Ru at the Σ3 (111)[1-10] symmetric tilt grain boundary in bcc Mo, substituting for Mo, 1.45 solute atoms per nm²
functional: PBEsol + Landauer transport
remark: the same calculation in r2SCAN missed its lab check on pure metals' clean boundaries; may not be converged
specific resistance added to the clean boundary's: 0.065 fΩ m²
specific resistance: 0.838 fΩ m²
mean electron reflection probability: 51.2 %
Landauer conductance per area: 0.6111 ×10¹⁵ S/m²

Ru at the Σ5 (001) twist grain boundary in fcc Cu, substituting for Cu, 3.13 solute atoms per nm²
functional: r2SCAN + Landauer transport
remark: this method missed its lab check on pure metals' clean boundaries; what a magnetic solute adds depends strongly on the functional; the functionals differ on the solute's moment; may not be converged
specific resistance added to the clean boundary's: 0.359 fΩ m²
specific resistance: 0.517 fΩ m²
mean electron reflection probability: 36.4 %
Landauer conductance per area: 0.7033 ×10¹⁵ S/m²

N impurity at the hcp Ru (112̄1)[11̄00] symmetric tilt GB, interstitial, 2.39 solute atoms per nm²
functional: PBEsol + Landauer transport
remark: the same calculation in r2SCAN missed its lab check on pure metals' clean boundaries; may not be converged
specific resistance added to the clean boundary's: 0.108 fΩ m²
specific resistance: 0.506 fΩ m²
mean electron reflection probability: 44.1 %
Landauer conductance per area: 0.8719 ×10¹⁵ S/m²